{"formula": "YLaInSn", "sg": "F-43m", "xc": "DFT (PBEsol)", "mean density of states in a window of roughly ±0.2 eV centred on EF [states/eV per atom]": 0.872, "mean carrier speed at the Fermi energy [10⁵ m/s]": 3.963, "ħω_p (directional average) [eV]": 4.362, "orientation-averaged ρλ product [10⁻¹⁶ Ω m²]": 15.32}